First-principles data

formula & space group & theory & result & observed \\
\hline
KAlSn$_{2}$F$_{8}$ & P$\bar{1}$, No. 2 & r2SCAN shifted to the HSE06 gap & long-wavelength refractive index 1.60; ε$_{∞}$ 2.56; n at 589 nm 1.63; long-wavelength birefringence 0.037; Δn(589 nm) 0.044; Abbe number (ν$_{d}$) 30 & - \\
CaMgAgGa & F-43m & r²SCAN & real permittivity ε′ at 633 nm -15; Im(ε) at 633 nm 14 & - \\
WP$_{2}$ & Cmc2$_{1}$, No. 36 & r²SCAN & imaginary part of the interband dielectric function at 0.5 eV 3.2; imaginary part of the interband dielectric function at 0.75 eV 8.1; imaginary part of the interband dielectric function at 1 eV 11; imaginary part of the interband dielectric function at 1.25 eV 12; imaginary part of the interband dielectric function at 1.5 eV 15; imaginary part of the interband dielectric function at 2 eV 15 & - \\
Ta$_{2}$Cr$_{3}$Si & R$\bar{3}$m, No. 166 & r²SCAN & compression modulus 255 GPa & - \\
Rb$_{2}$Sr$_{2}$NpO$_{6}$ & C2/m, No. 12 & r2SCAN+U & volume magnetization μ$_{0M}$ 0.053 T & - \\
CaCoRuB2 & I-4m2 & r²SCAN & imaginary part of the interband dielectric function at 0.5 eV 7.6; imaginary part of the interband dielectric function at 0.75 eV 9.1; imaginary part of the interband dielectric function at 1 eV 11; imaginary part of the interband dielectric function at 1.25 eV 7.7; imaginary part of the interband dielectric function at 1.5 eV 8.1; imaginary part of the interband dielectric function at 2 eV 11 & - \\
Ti$_{5}$Co$_{4}$Ga & P4/mmm, No. 123 & r²SCAN & lightness (L*) 76; colour parameter a* 0.00; color parameter b* -3; CIE 1976 a,b chroma 3 & - \\
Ir3In4 & R-3m & r²SCAN & compression modulus 159 GPa & - \\
Sr$_{3}$SeO$_{6}$ & P2$_{1}$/c, No. 14 & r²SCAN & elastic constant C$_{46}$ 11.8 GPa & - \\
ScTiCoRu & F$\bar{4}$3m, No. 216 & r²SCAN & real permittivity ε′ at 633 nm 12; Im(ε) at 633 nm 23 & - \\
BaZnSn$_{3}$ & I4mm, No. 107 & r²SCAN & bulk resistivity times mean free path along the axis where the product is largest 85.8 ×10⁻¹⁶ Ω m² & - \\
LiNbO$_{3}$ & Pbcm, No. 57 & r²SCAN & convex hull distance ΔE$_{hull}$ 29 meV/atom; cohesive energy per atom 6.07 eV atom⁻¹; volumetric mass density 4.62 g/cm^3 & LiNbO3 (trigonal, R3c): density 4.64 g/cm³ (X-ray density) \\
K$_{2}$IrOs$_{3}$O$_{12}$ & C2, No. 5 & r²SCAN & magnetization M 0.0 μ_B/atom & - \\
YCoZn & C2/m, No. 12 & r²SCAN & elastic constant C$_{11}$ 107 GPa; elastic constant C$_{12}$ 68.2 GPa; elastic constant C$_{13}$ 61.3 GPa; elastic constant C$_{22}$ 136 GPa; elastic constant C$_{23}$ 69.8 GPa; elastic constant C$_{33}$ 132 GPa & - \\
RbYGeSe$_{3}$ & P2$_{1}$/m, No. 11 & r2SCAN+rVV10 & energy offset between the first and second valence bands 0.43 eV & - \\
La$_{5}$S$_{7}$ & C2/m, No. 12 & r2SCAN+rVV10 & average La Bader charge 1.86 e; average S Bader charge -1.33 e & - \\